First-principles data

a single Sb adatom on Rh(100) / r²SCAN+rVV10 (remark: the program warned about an electronic state) / distance to the closest Rh atom at the transition state for the easiest surface hop: 2.49 Å / height above the topmost atom of the clean surface at the saddle point of the lowest-barrier hop: 2.07 Å / Bader partial charge at the lowest-barrier hop's transition state: 0.40 e / magnitude of the Hirshfeld atomic spin population N↑ − N↓ of the adatom at the easiest hop's saddle point: 0.00 μB